First-principles data

formula	space group	case	theory	remark	result
non-crystalline In-Zn oxide of metal composition In:Zn = 1:5	-	Zn atom (neighbours O at 1.87, 1.91, 1.98 and 2.01 Å; nearest metal Zn at 2.77 Å; 3.29 Å from the defect) at interstitial H (charge 0; as H on metal; nearest metals Zn at 1.7 Å, Zn at 1.8 Å, Zn at 2.1 Å, Zn at 3.0 Å and Zn at 3.1 Å)	r2SCAN	a learned potential made the glass; the structure isn't a minimum in HSE06; this form is never the stable one in HSE06	l = 0 component of the spin population in the atom's PAW augmentation sphere -0.002 electrons; spin-up minus spin-down p occupancy of the atom's PAW sphere -0.001 electrons; d-orbital spin population in the atom's PAW sphere 0.012 electrons
clean (0001) surface of ruthenium	-	reaction MoCl5 → MoCl4* + Cl*, A = 1.01 nm² per cell	r2SCAN+rVV10	-	QTAIM charge of the reacting Ru atom at the transition state 0.09 e; QTAIM charge of the reacting Mo atom at the transition state 1.47 e; QTAIM charge of the reacting Cl atom at the transition state -0.50 e
amorphous Al2O3 surface bearing 7.2 OH groups per nm²	-	full inhibitor layer of hexafluoroacetylacetone (enol) (bound by Hhfac + OH* → C5HO2F6* + H2O), supercell area 1.11 nm², surface density 2.7 molecules per nm²	r2SCAN+rVV10	one patch of a glass that a learned potential made; the slab has a lower form	E_HOMO − E_vac of the slab -7.06 eV; energy of the slab's lowest empty electronic level with the vacuum level at zero -4.25 eV
gas-phase dissociative ionization e⁻ + CHF=CH → CHF + CH⁺ + 2 e⁻	-	parent molecule: 2-fluorovinyl radical	PBE0-D3(BJ)//ωB97X-D3(BJ)	not checked against measurements	thermochemical threshold at 0 K 17.76 eV
amorphous InGaZnO4	-	O atom (neighbours Ga at 1.81 Å (which has 3 O), Zn at 1.99 Å (4 O), In at 2.16 Å (6 O); 1.86 Å from the defect) at an O vacancy (charge +1; the missing O was bonded to 2 Ga and 1 Zn; nearest metals Ga at 1.7 Å, Ga at 1.8 Å, Zn at 2.0 Å, In at 3.7 Å and Zn at 3.8 Å)	HSE06 on r2SCAN geometries	a learned potential made the glass; this form is never the stable one in HSE06	l = 0 component of the spin population in the atom's PAW augmentation sphere 0.012 electrons; spin-up minus spin-down p occupancy of the atom's PAW sphere 0.079 electrons
AlCl3F(a) → AlCl3(a) + F(a) on the Al-terminated (110) face of Al3Ti	-	-	rev-vdW-DF2	this method missed its lab check	activation barrier relative to the adsorbed reactant 0.25 eV
gaseous MoCp⁻	-	septet, anion of: (cyclopentadienyl)molybdenum	ωB97M-V//ωB97X-D3(BJ)	the quintet is spin-contaminated, so the true gap may differ much	quintet electronic energy relative to the septet 0.43 eV
amorphous Si3N4 with surface densities of 4.3 NH2 and 4.3 NH per nm²	-	reaction C5H7O2* + H2O → Hacac + OH* at a full inhibitor layer of acetylacetone (enol) (bound by Hacac + NH2* → C5H7O2* + NH3; 3.4 per nm²), A = 1.16 nm² per cell	r2SCAN+rVV10	this method missed its lab check on layers' densities and losses; a higher saddle may lie on the way; its edge-sharing tetrahedra may be unusually reactive; one patch of a glass that a learned potential made; the slab has a lower form	E_a from the adsorbed state 0.90 eV; E_TS relative to the separated reactants 0.50 eV
two-atom system of uncharged Tc and Hf in free space	-	lowest-energy electronic solution found, classical scattering integral over the repulsive part of the pair potential, energy as E_CM	scalar-relativistic CCSD(T)	not checked against measurements; less sure, as one determinant describes the pair poorly	momentum transfer cross-section σ_mt at a collision energy of 100 eV 4.59 Å²; momentum transfer cross-section σ_mt at a collision energy of 300 eV 3.14 Å²; momentum transfer cross-section σ_mt at a collision energy of 1000 eV 1.88 Å²; momentum transfer cross-section σ_mt at a collision energy of 3000 eV 1.06 Å²
Al2Pt	Fm-3m	decohesion between adjacent (110) planes, cubic fluorite lattice, fracture between atomic layers initially separated by 2.09 Å, both terminating layers containing platinum and aluminum	r2SCAN	-	decohesion energy without relaxation at a separation of 1.4 Å beyond the equilibrium interplanar spacing 2.250 J m⁻²; decohesion energy without relaxation at a separation of 1.9 Å beyond the equilibrium interplanar spacing 2.697 J m⁻²; decohesion energy without relaxation at a separation of 2.6 Å beyond the equilibrium interplanar spacing 2.953 J m⁻²; decohesion energy without relaxation at a separation of 3.6 Å beyond the equilibrium interplanar spacing 3.055 J m⁻²; ideal work of separation (rigid, fully separated) 3.087 J m⁻²
aqueous [Co(C4H5O6)(H2O)4]⁺	-	octahedral, quartet, ligand bound by 1 alcohol OH and 1 carboxyl O, protonated at alcohol O, carboxyl O and coordinated alcohol O; ligand, in any protonation state: L-tartrate	ωB97M-V/SMD//B3LYP-D4 with 12 explicit outer waters	-	intrinsic atomic orbital charge summed over the explicit outer waters 0.39 e
Ni4YAs2	P4_2/mnm	crystal structure from r2SCAN	PBEsol	-	⟨v_F⟩ 2.71 ×10⁵ m/s
α-quartz SiO2	P3221	interstitial C, charge -1, spin 1/2, about C1 symmetry, nucleus: Si with 3 O at 1.62 to 1.63 Å and 1 C at 1.81 Å, 1.81 Å from the atom with the most spin, mean of 2 alike	HSE06	-	atomic spin population (Voronoi partitioning) 0.035 electrons; local s-channel spin population (PAW-sphere projection) -0.005 electrons; site-projected net spin of p character (PAW sphere) 0.002 electrons; d-orbital spin population in the atom's PAW sphere 0.012 electrons
4H-SiC	P63mc	B on Si's site, 4H polytype, hexagonal (h) Si site, charge -1	r2SCAN	-	B displacement from the ideal lattice site 0.00 Å
gas-phase reaction CH3C(O)CHCCH2 → CH2CCHCO + CH3	-	-	rev-vdW-DF2//PBE0-D3(BJ)	not checked against measurements	reaction enthalpy at 298 K 350.0 kJ mol⁻¹
an O vacancy near the interface of SiO2 on Si0.75Ge0.25(001) strained to Si	-	2.0 Å into the amorphous SiO2 from interface 1, total charge 0, reaction: Si-Si + H2 → Si-H + H-Si	r2SCAN+rVV10	one path at one site in one model; may include a change elsewhere in the stack; the reactants have a lower arrangement; not checked against measurements	E_IS relative to neutral site + H2(g) 0.11 eV
(NH2 + H)/GaN(10-10) (one Ga-NH2 bond per top Ga, one N-H bond per top N)	-	Si atom (in C3H9Si; bonded to 3 C, and to N of the surface) of the adsorbed product of the step N-H* + SiMe3(NMe2) → N-SiMe3* + HNMe2, 1.01 nm⁻² coverage	PBEsol ΔSCF on r2SCAN+rVV10 geometries	its lab check passed, but had no case like this; the product may have lower forms	Si 2p3/2 binding energy (referenced to the vacuum level of the adsorbate-free surface, calibrated to one measured line) 104.57 eV
NbAs	I4_1md	self-supporting film (orientation (001), thickness 1.18 nm), asymmetric slab of 8 atomic layers, ordered N adlayer (8.3 atoms/nm²) on the Nb-terminated top surface, 300 K, transport along the lower-conductivity in-plane <100> direction	r2SCAN	not checked against measurements	ballistic conductance per width G/W at -0.2 eV relative to the Fermi level 6.67 G₀/nm; ballistic conductance per width G/W at -0.1 eV relative to the Fermi level 6.59 G₀/nm; ballistic conductance per width G/W at +0.1 eV relative to the Fermi level 3.80 G₀/nm; ballistic conductance per width G/W at +0.2 eV relative to the Fermi level 3.01 G₀/nm
2H-MoS2 (P63/mmc) with As on 2.08% of the S sites (7.7×10²⁰ cm⁻³)	-	bulk layered crystal, periodic array of neutral dopants, at the undoped r2SCAN+rVV10 lattice	r2SCAN on r2SCAN+rVV10 geometries	not checked against measurements	Δ(E_V − E_F) due to SOC for the undoped host with rigid bands at the same hole concentration p 0.000 eV
the gas-phase dissociation SnMe(OH)2 → Sn(OH)2 + CH3	-	-	CCSD(T)//ωB97X-D3(BJ)	not checked against measurements	bond dissociation energy (BDE) at 0 K 0.74 eV
Ag	-	Fuchs–Sondheimer p = 0, no grain-boundary scattering, averaged over orientations	r2SCAN + spin-orbit coupling + a Boltzmann size-effect model	-	thin-film resistivity at 295 K and 5 nm thickness 8.56 uOhm cm; thin-film resistivity at 295 K and 10 nm thickness 5.48 uOhm cm; thin-film resistivity at 295 K and 20 nm thickness 3.74 uOhm cm; thin-film resistivity at 295 K and 50 nm thickness 2.56 uOhm cm
atomic I adsorbed on Si-terminated ZrSi2(021) (axes c < a < b)	-	-	rev-vdW-DF2	-	ΔZPVE on adsorption 0.02 eV; net Bader charge of the adsorbate -0.44 e; work function change upon adsorption at one adsorbate per 0.92 nm² -0.21 eV; highest unscaled harmonic adsorbate frequency ω_max 126 cm^-1
non-crystalline In-Zn oxide of metal composition In:Zn = 5:1	-	O atom (neighbours Zn at 2.07 Å (which has 5 O), In at 2.10 Å (4 O), In at 2.21 Å (5 O), In at 2.22 Å (5 O); 3.75 Å from the defect) at interstitial H (charge -1; as H on metal; nearest metals In at 1.9 Å, In at 1.9 Å, Zn at 2.8 Å, Zn at 2.9 Å and In at 3.1 Å)	HSE06 ΔSCF on r2SCAN geometries	not checked against measurements; a learned potential made the glass; usually not the lowest form at this charge; includes a lasting rearrangement of the glass; without the cell's charged background, about 0.2 eV higher per unit of positive charge	O 1s BE shift vs. mean O BE of the defect-free film -0.25 eV
gaseous CH2=NH⁺	-	doublet, cation of: methanimine	ωB97X-D3(BJ)	-	zero-point energy 0.991 eV; lowest harmonic frequency 582 cm^-1; maximum harmonic vibrational wavenumber 3533 cm^-1
Si42C10O64 model of amorphous silicon oxycarbide containing 9 at.% carbon and no hydrogen	-	reaction Si-O + HCl → Si-Cl + H-O of one molecule with one Si-O bond, site selected as typical, Si–O distance 1.67 Å, first shell of 3 O and 1 C for the attacked Si and 2 Si for the leaving O, Si–O–Si = 131°	transition-state theory on r2SCAN+rVV10	not checked against measurements; the glass is a bond-switching model; may be several orders of magnitude too high; no tunnelling or back reaction	log₁₀ k (k in s⁻¹, from the reactant complex, 25 °C) -25.4; log10 per-bond rate (s⁻¹, equilibrated with 1 bar of gas, 25 °C) -25.4
baddeleyite-type HfO2	-	Co_i defect, charge 0, spin 1/2, about C1 symmetry, nucleus: O with 1 Co at 2.01 Å and 3 Hf at 2.12 to 2.16 Å, 2.01 Å from the atom with the most spin	r2SCAN on HSE06 geometries	-	¹⁷O quadrupolar coupling constant C_Q -1.79 MHz; atomic spin population (Voronoi partitioning) 0.012 electrons
gas-phase dissociative ionization e⁻ + ZnEt(OH) → Zn(OH)⁺ + C2H5 + 2 e⁻	-	-	PBE0-D3(BJ)//ωB97X-D3(BJ)	not checked against measurements	thermochemical threshold at 0 K 11.57 eV
clean (110) surface of tungsten	-	MoCl5 adsorbed on a full inhibitor layer of 1,2,4-triazole (bound by triazole → C2H3N3*; 2.7 per nm²), supercell area 1.48 nm², p_gas = 10 Pa	transition-state theory on r2SCAN+rVV10	not checked against measurements; the inhibitors move aside, over an unknown barrier; with estimated vibrations	log₁₀ of the equilibrium fractional surface coverage of the undissociated molecule at 400 °C, reactions excluded 0.0
3C-SiC crystal (F-43m) with 1.5×10²¹ tellurium atoms per cubic centimeter incorporated on 3.12% of its carbon sites	-	neutral dopants arranged periodically, fixed undoped r2SCAN cell, without spin-orbit interaction	r2SCAN	not checked against measurements	number of conduction electrons per impurity atom 2
Al(CH3)Cl* decomposition to AlCl* + CH3* on an Al-terminated γ-TiAl(110) slab	-	-	r2SCAN+rVV10//rev-vdW-DF2	this method puts whole depositions too far uphill; the slab's lower magnetic state isn't used	Δ_rE for separately adsorbed species 0.43 eV
HfO2 (polar orthorhombic Pca2₁) doped with Sc on 12.5% of the cation sublattice and charge-balanced by vacancies on 3.12% of O sites	-	no applied stress, one SQS realization with cell contents Hf28Sc4O62	r2SCAN+rVV10	-	ε_r^S (static, mean) 21.2; long-axis (a) static dielectric constant, strain-clamped 19.0; strain-clamped static dielectric constant ε_bb 21.3; static dielectric constant along the polar c axis at fixed strain 23.2
NH2 adsorbed on Mo(321) precovered with 9.0 C per nm²	-	1.11 nm² cell	rev-vdW-DF2	the surface itself rearranges; the layer rearranges into a higher form than its reference, and a lower one may exist; the search may have missed a lower arrangement of the layer; may include a further rebuilding of the surface	net Bader charge of the adsorbate -0.49 e; adsorption-induced work function shift Δφ -0.39 eV; highest unscaled harmonic adsorbate frequency ω_max 3415 cm^-1